DFT results

optB86b-vdW gives trigonal TiPt2Se6 in P-3m1 a density of states within about 0.2 eV of the Fermi level of 0.257 states/eV per atom.
DFT (PBEsol) gives AgAl6 in C2/m a density of states within about 0.2 eV of the Fermi level of 0.395 states/eV per atom.
HISS gives HfAu4 in I4/m (+1% uniaxial strain along [001]) a lowest optical phonon at the zone centre (negative if imaginary) of 79.15 cm⁻¹.
DFT (PBEsol) gives tetragonal Y2FeZnC in P4/mmm a formation energy of -0.38 eV per atom.
SCAN+rVV10 predicts that rhombohedral CaBi2ZrO6 in R-3 has a volume of 15.1 Å³ per atom.
r2SCAN+rVV10 predicts that cubic Sn6SiS8 in F-43m has an electron effective mass of 0.40 electron masses.
DFT (PBEsol) gives tetragonal RbKPdH2 in I4mm a lowest optical phonon at the zone centre (negative if imaginary) of 58.86 cm⁻¹.
r2SCAN meta-GGA predicts that orthorhombic Li2SiS3 in Cmc21 (at 4 gigapascals) has a volume of 18.0 Å³ per atom.
PBEsol+U predicts that tetragonal AgCr2BiCl8 in I422 (remark: not the ground state) has a hole mass (harmonic mean over directions) of 2.183 m_e and a largest spin moment on one atom of 3.978 μB.
r2SCAN+SOC predicts that tetragonal MgHfZn in P4/nmm has a calculated band gap of 0.00 eV.
DFT (PBEsol) predicts that hexagonal MgZnGa in P63/mmc has a density of states within about 0.2 eV of the Fermi level of 0.306 states/eV per atom, a Drude plasma energy (mean over directions) of 8.502 eV, a Drude plasma energy (in the basal plane) of 7.647 eV, a Drude plasma energy (along c) of 9.995 eV, a resistivity times mean free path, ρλ (mean over directions) of 8.477 10⁻¹⁶ Ω m² and a resistivity times mean free path, ρλ (in the basal plane) of 9.817 10⁻¹⁶ Ω m².
DFT (PBEsol) gives SrAl4O7 in C2/c a lowest optical phonon at the zone centre (negative if imaginary) of 96.32 cm⁻¹, a mean electronic relative permittivity of 2.842 and a long-wavelength refractive index (mean over directions) of 1.686. In experiments on it, the refractive index is 1.623 (at 589 nm, middle principal value).
r2SCAN meta-GGA gives monoclinic NbN (niobium nitride) in Cm a mean distance from the Nb site to its 5 nearest neighbours of 2.166 Å.
SevenNet-l3i5 (machine-learned potential) gives trigonal GaAlNSb in P3m1 a volume of 17.8 Å³ per atom.
HSE06 hybrid DFT predicts that Rb3Al2GaBi3H3 in R3 (+2% uniaxial strain along [1-100]) has a calculated band gap of 0.73 eV.
mTASK predicts that rhombohedral AlN (aluminum nitride) in R3m has a calculated band gap of 5.49 eV. Measurements on AlN (hexagonal, P63mc) find a band gap of 6.0 eV.
r2SCAN+rVV10 predicts that trigonal MgYAu2Cd2 in P-3m1 (+1.5% (0001) biaxial strain) has a density of states within about 0.2 eV of the Fermi level of 0.452 states/eV per atom, an energy relative to the unstrained cell of 6.011 meV/atom and a mean in-plane stress, positive in tension of 2.947 GPa.
rev-vdW-DF2 predicts that r-BN in R3m (+3% uniaxial strain along [11-20]) (remark: doubtful: two programs disagree under rev-vdW-DF2) has a mean lattice thermal conductivity at 300 K of 343.6 W/(m K), a lattice thermal conductivity across the c axis at 300 K of 510.0 W/(m K), a lattice thermal conductivity along the c axis at 300 K of 10.79 W/(m K) and a mean lattice thermal conductivity at 300 K with a single isotope of each element of 396.6 W/(m K). Experiment gives unstrained BN (hexagonal (α-BN), P63/mmc) a thermal conductivity of 2.9 W/(m K) (along c). Experiment gives unstrained BN (hexagonal, P63/mmc) a thermal conductivity of 400 W/(m K) (in the basal plane). Experiment gives unstrained BN (zinc blende, F-43m) a thermal conductivity of 7.4 W/(cm K) (300 K, highest experimentally achieved).
PET-OMat-S (machine-learned potential) gives CrB-type scandium monosilicide (at 7.5 gigapascals) (remark: without LO-TO splitting) a highest zone-center phonon of 420 cm⁻¹.
PBEsol+D3 predicts that K4HClBr2 in P2/m (+2.25% biaxial strain in the (001) plane, other dimensions held) has an energy relative to the unstrained cell of 1.668 meV/atom and a mean in-plane stress, positive in tension of 0.694 GPa.
r2SCAN meta-GGA predicts that Mg5SSe4 in Immm has a volume of 19.8 Å³ per atom.
DFT (PBEsol) gives orthorhombic Mn2Co3In in Cmmm a formation energy of 0.09 eV per atom.
DFT (PBEsol) predicts that tetragonal LuMgTi4Co6 in I4/mmm has a transverse speed of sound in a polycrystal of 2.685 km/s and an elastic Debye temperature of 377.4 K.
HSE06 hybrid DFT gives Ti2SeS in Imma (remark: doubtful: it relaxed to a cell whose proportions differ from the given one's by over 8%) a volume of 19.0 Å³ per atom.